Within DFT (r2SCAN), MgZrIr2 (P4/mmm) is found to have a field gradient Vzz (Mg) of 0.05 ×10²¹ V/m², a field gradient's asymmetry (Mg) of 0.00, a quadrupole coupling size (Mg) of 0.264 MHz, a highest NQR line (Mg) of 0.079 MHz, a field gradient Vzz (Zr) of -2.48 ×10²¹ V/m² and a field gradient's asymmetry (Zr) of 0.00. Within r2SCAN+rVV10, As2Cs2LuNa (Ibam, No. 72) is found to have a distance to the next valence band of 0.45 eV. Within DFT (r2SCAN), HfPt8Cu2 (C2/m) is found to have an interband ε2 (3 eV) of 14 and an interband ε2 (5 eV) of 7.2. CuTi2Zn3 (Fmmm, No. 69) was studied in DFT (r2SCAN), where its nearest neighbours (Cu–Zn) equals 2.42 Å, its nearest neighbours (Ti–Ti) equals 2.78 Å and its nearest neighbours (Ti–Zn) equals 2.80 Å. Within hybrid DFT (HSE06), NaAl(SO4)2 (C2/m) is found to have a computed least direct gap of 8.05 eV and a computed band gap with spin-orbit coupling of 7.80 eV. MoN2OSr (P1, No. 1) was studied in DFT (r2SCAN), where its gap slope with pressure equals -38.4 meV/GPa, its computed gap slope with log volume equals 4.54 eV, its computed least direct gap slope with log volume equals 4.47 eV and its hydrostatic bulk modulus equals 118 GPa. Within r2SCAN+rVV10, germanium telluride (R-3m, No. 166) is found to have a field gradient Vzz (Ge) of -4.02 ×10²¹ V/m², a field gradient's asymmetry (Ge) of 0.00, a quadrupole coupling size (Ge) of 19.0 MHz, a highest NQR line (Ge) of 3.17 MHz, a field gradient Vzz (Te) of -11.9 ×10²¹ V/m² and a field gradient's asymmetry (Te) of 0.00. Within DFT (r2SCAN), Al3La3RhSi2 (P-62m, No. 189) (remark: metallic, and in good metals electrons carry most of the heat) is found to have a bulk over shear modulus of 1.76, a longitudinal sound speed of 5.09 km/s, a transverse sound speed of 2.90 km/s, a mean sound speed of 3.22 km/s, a Debye temperature of 341 K and a minimum lattice thermal conductivity of 0.77 W/(m K). GaSi2Ta5 (I4/mcm, No. 140) was studied in DFT (r2SCAN), where its energy of formation equals -0.60 eV per atom. C15H12ClNO2 (C2, No. 5) was studied in r2SCAN+rVV10, where its elastic constant (C44) equals 4.6 GPa, its elastic constant (C55) equals 6.4 GPa, its elastic constant (C66) equals 2.6 GPa, its elastic constant (C15) equals 0.4 GPa, its elastic constant (C25) equals 0.0 GPa and its elastic constant (C35) equals 2.6 GPa. Within r2SCAN+rVV10, MgSb2Sr2 (Cmc21, No. 36) is found to have an energy of formation of -1.12 eV per atom. Within DFT (r2SCAN), gadolinium oxyselenide (P-3m1, No. 164) is found to have an elastic constant (C11) of 187 GPa, an elastic constant (C12) of 79.6 GPa, an elastic constant (C13) of 72.1 GPa, an elastic constant (C33) of 195 GPa, an elastic constant (C44) of 73.7 GPa and an elastic constant (C14) of -0.8 GPa.